Relaxed structures from a DFT study of these cases:
- solid W(C11H19N2)2(NtBu)Cl2 (C11H19N2 has SMILES CC(C)(C)c1cc(C(C)(C)C)[n-]n1); molecular crystal, hypothetical packing copied from the Mo analogue, an ordered model of a disordered crystal
- gaseous W(C11H19N2)2(NtBu)Cl2 (C11H19N2 has SMILES CC(C)(C)c1cc(C(C)(C)C)[n-]n1); hypothetical packing copied from the Mo analogue, an ordered model of a disordered crystal

They can include metastable forms, forms that only their symmetry keeps from distorting, and reference structures, such as a clean host or a free molecule. Many lattices were held, and may come from another functional.

The crystal (WC26H47N5Cl2), relaxed in rev-vdW-DF2 with the lattice free:
{"group": "P2_1/c", "cell": {"a": 10.283, "b": 17.072, "c": 17.308, "beta": 95.18}, "sites": [["C", "4e", 0.0384, 0.6481, 0.4307], ["C", "4e", 0.0463, 0.5523, 0.7549], ["C", "4e", 0.1337, 0.7128, 0.4615], ["C", "4e", 0.1391, 0.7213, 0.9013], ["C", "4e", 0.1812, 0.562, 0.7243], ["C", "4e", 0.1827, 0.5214, 0.6448], ["C", "4e", 0.2017, 0.0501, 0.9265], ["C", "4e", 0.2061, 0.1121, 0.6008], ["C", "4e", 0.213, 0.6478, 0.716], ["C", "4e", 0.271, 0.6797, 0.484], ["C", "4e", 0.2744, 0.1889, 0.9355], ["C", "4e", 0.278, 0.1916, 0.4928], ["C", "4e", 0.2843, 0.5231, 0.7817], ["C", "4e", 0.2943, 0.118, 0.8132], ["C", "4e", 0.2944, 0.0458, 0.4866], ["C", "4e", 0.3026, 0.1098, 0.9023], ["C", "4e", 0.3063, 0.1183, 0.5399], ["C", "4e", 0.3129, 0.7339, 0.2158], ["C", "4e", 0.332, 0.687, 0.736], ["C", "4e", 0.3359, 0.5937, 0.2543], ["C", "4e", 0.3505, 0.239, 0.9861], ["C", "4e", 0.4047, 0.6648, 0.2217], ["C", "4e", 0.4402, 0.0826, 0.9318], ["C", "4e", 0.4434, 0.6448, 0.1399], ["C", "4e", 0.4447, 0.1222, 0.581], ["C", "4e", 0.4722, 0.1839, 0.2246], ["Cl", "4e", 0.0689, 0.5865, 0.0872], ["Cl", "4e", 0.087, 0.1754, 0.2712], ["H", "4e", 0.0217, 0.0103, 0.2583], ["H", "4e", 0.0296, 0.0819, 0.7833], ["H", "4e", 0.0368, 0.5999, 0.4729], ["H", "4e", 0.0406, 0.699, 0.8839], ["H", "4e", 0.0455, 0.5776, 0.8134], ["H", "4e", 0.061, 0.172, 0.0807], ["H", "4e", 0.0681, 0.625, 0.3755], ["H", "4e", 0.1015, 0.0692, 0.9081], ["H", "4e", 0.1065, 0.1059, 0.5721], ["H", "4e", 0.111, 0.5479, 0.6013], ["H", "4e", 0.1587, 0.0412, 0.1503], ["H", "4e", 0.1799, 0.7447, 0.8493], ["H", "4e", 0.1964, 0.042, 0.4554], ["H", "4e", 0.2009, 0.6727, 0.925], ["H", "4e", 0.2033, 0.1468, 0.7902], ["H", "4e", 0.2092, 0.1645, 0.6383], ["H", "4e", 0.2102, 0.0428, 0.99], ["H", "4e", 0.2172, 0.5072, 0.3996], ["H", "4e", 0.2268, 0.0602, 0.6377], ["H", "4e", 0.248, 0.577, 0.2168], ["H", "4e", 0.2578, 0.0387, 0.2896], ["H", "4e", 0.2673, 0.6326, 0.5271], ["H", "4e", 0.2802, 0.526, 0.6231], ["H", "4e", 0.2894, 0.5522, 0.8387], ["H", "4e", 0.2997, 0.0602, 0.7856], ["H", "4e", 0.3062, 0.6061, 0.3127], ["H", "4e", 0.3115, 0.5078, 0.0216], ["H", "4e", 0.3124, 0.6559, 0.4323], ["H", "4e", 0.3356, 0.7264, 0.5091], ["H", "4e", 0.3563, 0.6316, 0.1001], ["H", "4e", 0.367, 0.0482, 0.4437], ["H", "4e", 0.376, 0.154, 0.7963], ["H", "4e", 0.3822, 0.5252, 0.7602], ["H", "4e", 0.404, 0.5437, 0.2587], ["H", "4e", 0.4066, 0.1328, 0.2201], ["H", "4e", 0.4163, 0.2327, 0.2469], ["H", "4e", 0.4209, 0.6608, 0.7631], ["H", "4e", 0.447, 0.2265, 0.0141], ["H", "4e", 0.4517, 0.0778, 0.9956], ["H", "4e", 0.4561, 0.1731, 0.6201], ["H", "4e", 0.4591, 0.0243, 0.9075], ["H", "4e", 0.4641, 0.0688, 0.616], ["H", "4e", 0.4807, 0.626, 0.9608], ["H", "4e", 0.4853, 0.6232, 0.5865], ["H", "4e", 0.4921, 0.0931, 0.357], ["H", "4e", 0.4972, 0.6936, 0.1159], ["H", "4e", 0.4972, 0.1989, 0.1658], ["N", "4e", 0.0866, 0.7453, 0.5299], ["N", "4e", 0.1261, 0.7027, 0.6877], ["N", "4e", 0.1626, 0.2275, 0.914], ["N", "4e", 0.1657, 0.2011, 0.4477], ["N", "4e", 0.1869, 0.7268, 0.1876], ["W", "4e", 0.0189, 0.7177, 0.1115]]}

A free molecule (26 C, 2 Cl, 47 H, 5 N and 1 W atoms), relaxed in rev-vdW-DF2:
81
pbc="F F F"
H 2.841 -4.08 0.988
H -3.86 3.03 0.622
H 2.961 1.01 -2.76
H 3.114 2.792 -2.852
H 1.619 1.985 -3.416
H 0.254 3.481 -1.858
H 1.734 4.273 -1.239
H 0.592 3.493 -0.105
H 2.502 2.074 0.832
H 3.667 2.793 -0.318
H 3.445 1.018 -0.256
H 4.267 -4.369 -1.316
H 3.56 -5.325 -2.644
H 2.941 -5.521 -0.989
H 2.133 -1.915 -3.276
H 3.089 -3.249 -3.978
H 3.79 -2.235 -2.685
H 0.575 -5.019 -1.784
H 0.235 -3.549 -2.727
H 1.195 -4.87 -3.455
H 2.591 -2.825 4.671
H 3.672 -2.611 3.268
H 2.557 -4.004 3.342
H 2.74 -0.249 3.024
H 1.619 -0.509 4.392
H 0.993 0.01 2.807
H -0.62 -2.106 2.782
H 0.04 -2.467 4.409
H 0.097 -3.693 3.108
H -2.242 3.444 -2.919
H -3.153 2.631 -4.222
H -1.809 1.78 -3.413
H -3.38 -0.168 -2.86
H -4.715 0.694 -3.679
H -4.904 0.136 -1.991
H -5.533 2.527 -1.301
H -5.324 3.049 -2.991
H -4.439 3.885 -1.693
H -2.856 3.962 2.686
H -2.672 3.201 4.285
H -3.911 2.598 3.156
H 0.309 1.968 2.334
H -0.187 2.777 3.845
H -0.408 3.597 2.273
H -2.951 0.264 3.404
H -1.694 0.872 4.522
H -1.238 -0.052 3.064
Cl -1.69 -2.186 -0.215
Cl -0.523 -0.784 -3.056
N 0.912 1.014 -1.054
C 2.274 -3.232 0.619
C -3.116 2.288 0.355
C 1.99 -2.934 -0.725
C 1.678 -2.223 1.4
C -2.931 1.703 -0.912
C -2.149 1.727 1.213
N 1.31 -1.773 -0.726
N 1.12 -1.34 0.543
N -1.919 0.828 -0.782
N -1.45 0.829 0.484
C 2.418 1.962 -2.66
C 1.051 3.421 -1.102
C 2.93 1.988 -0.178
C 3.328 -4.787 -1.713
C 2.861 -2.707 -3.046
C 0.993 -4.318 -2.522
C 2.666 -2.934 3.578
C 1.742 -0.622 3.303
C 0.187 -2.617 3.327
C -2.647 2.476 -3.255
C -4.193 0.559 -2.718
C -4.801 2.902 -2.034
C -2.888 3.002 3.224
C -0.45 2.623 2.786
C -1.939 0.693 3.462
C 1.825 2.096 -1.245
C 2.299 -3.684 -1.996
C 1.575 -2.095 2.898
C -3.645 1.912 -2.223
C -1.86 2.008 2.666
W -0.19 -0.324 -0.781
